DFT (r2SCAN) predicts that LaThCo4B4 (001) (space group P4/mmm) (treated as non-magnetic) has an electron work function of 2.02 eV.
DFT (r2SCAN) gives Mn22GaB6 (space group Imm2) a magnetic moment of 0.37 Bohr magnetons per atom.
r2SCAN+rVV10 predicts that MoMnSb2 (space group Cm) has an E_form of -0.07 eV/atom.
r2SCAN+DMFT at 600 K with a fixed double counting, paramagnetic predicts that Cs6Ti7Te14 (space group R-3) (double counting: fixed, bands: r2scan, kelvin: 600) has a PM-state E_gap (DMFT) of 0.0 eV, a largest long-lived local moment along one axis in paramagnetic DMFT of 0.76 μ_B and a largest single-axis instantaneous local moment from dynamical mean-field theory of 1.59 μ_B.
DFT (r2SCAN) gives Zr3WN6 (111) (space group Ia-3) a surface energy per unit area of 1.19 J m-2.
r2SCAN+rVV10 gives Fr4SnTe4 (space group P-43n) a shear modulus μ of 4 GPa and a tensile modulus of 10 GPa.
r2SCAN+rVV10 predicts that Ag2ScSbO5 (space group Imm2) has a theoretical energy gap of 0.00 eV.
r2SCAN+U gives ZnCo3O4 (space group I-42m) a max. atomic moment of 2.45 μ_B, a saturation magnetization of 0.00 T and an energy gain of the FM state over the most stable alternative spin configuration of -58 meV per magnetic atom.
r2SCAN+rVV10 predicts that V2MoO8 (space group P-1) has a compression modulus of 45 GPa.
r2SCAN+rVV10 gives ZnNbF6 (space group P21/c) a volume of 11.2 Å³/atom.
DFT (r2SCAN) predicts that YIn3O6 (space group Ibca) has a magnetic moment of 0.00 Bohr magnetons per atom.
hybrid DFT (HSE06) predicts that Hf2N2S (space group P-3m1) has a volume of 14.2 Å³/atom.
DFT (r2SCAN) predicts that BeB2C2 (space group Pm) has a volume of 7.9 Å³/atom.
DFT (r2SCAN) gives NaBaAs (0001) (space group P63/mmc) a surface energy per unit area of 0.56 J m-2.
DFT (r2SCAN) gives the (100) surface of Zn3Fe2SiS8 (space group P-4) (remark: may be polar) a surface energy per unit area of 0.79 J m-2.
r2SCAN+rVV10 predicts that PbAu2O3(O2) (space group P-1) has a theoretical direct band gap of 1.31 eV.